{"compound": "Sr2PtGa2 intermetallic", "space_group": "C2/m, No. 12", "method": "DFT (r2SCAN)", "reflectance at 450 nm [%]": 45, "reflectance at 550 nm [%]": 63, "reflectance at 633 nm [%]": 63, "reflectance at 650 nm [%]": 62}
{"compound": "ScZrAu2 intermetallic", "space_group": "P4/mmm, No. 123", "method": "DFT (r2SCAN)", "reflectance at 450 nm [%]": 30, "reflectance at 550 nm [%]": 44, "reflectance at 633 nm [%]": 55, "reflectance at 650 nm [%]": 57}
{"compound": "Sr3Rh3Cu8 intermetallic", "space_group": "Immm, No. 71", "method": "DFT (r2SCAN)", "reflectance at 450 nm [%]": 51, "reflectance at 550 nm [%]": 53, "reflectance at 633 nm [%]": 53, "reflectance at 650 nm [%]": 54}
{"compound": "Ta2Ru5B2P", "space_group": "P4/mbm, No. 127", "method": "DFT (r2SCAN)", "reflectance at 450 nm [%]": 52, "reflectance at 550 nm [%]": 52, "reflectance at 633 nm [%]": 52, "reflectance at 650 nm [%]": 52}
{"compound": "Hf3Rh2PdGaAl2", "space_group": "Amm2", "method": "DFT (r2SCAN)", "reflectance at 450 nm [%]": 52, "reflectance at 550 nm [%]": 52, "reflectance at 633 nm [%]": 54, "reflectance at 650 nm [%]": 53}
{"compound": "Pt2GaBi intermetallic", "space_group": "P21/m, No. 11", "method": "DFT (r2SCAN)", "reflectance at 450 nm [%]": 55, "reflectance at 550 nm [%]": 59, "reflectance at 633 nm [%]": 63, "reflectance at 650 nm [%]": 65}
{"compound": "V5Mn4Co intermetallic", "space_group": "P4/mmm, No. 123", "method": "DFT (r2SCAN)", "reflectance at 450 nm [%]": 52, "reflectance at 550 nm [%]": 50, "reflectance at 633 nm [%]": 50, "reflectance at 650 nm [%]": 51}
{"compound": "ErCuIn intermetallic", "space_group": "P-62m, No. 189", "method": "DFT (r2SCAN)", "reflectance at 450 nm [%]": 50, "reflectance at 550 nm [%]": 55, "reflectance at 633 nm [%]": 54, "reflectance at 650 nm [%]": 56}
{"compound": "La2Ni3Ga intermetallic", "space_group": "Fmmm, No. 69", "method": "DFT (r2SCAN)", "reflectance at 450 nm [%]": 56, "reflectance at 550 nm [%]": 60, "reflectance at 633 nm [%]": 62, "reflectance at 650 nm [%]": 62}
{"compound": "CaYCo4 intermetallic", "space_group": "F-43m, No. 216", "method": "DFT (r2SCAN)", "reflectance at 450 nm [%]": 55, "reflectance at 550 nm [%]": 59, "reflectance at 633 nm [%]": 65, "reflectance at 650 nm [%]": 65}
{"compound": "Sr2CoMnO6", "space_group": "I4/mmm", "method": "r2SCAN+U", "reflectance at 450 nm [%]": 27, "reflectance at 550 nm [%]": 27, "reflectance at 633 nm [%]": 26, "reflectance at 650 nm [%]": 25}
{"compound": "strontium palladium indium germanide (Sr2Pd3InGe4)", "space_group": "P-4m2, No. 115", "method": "DFT (r2SCAN)", "reflectance at 450 nm [%]": 40, "reflectance at 550 nm [%]": 52, "reflectance at 633 nm [%]": 56, "reflectance at 650 nm [%]": 56}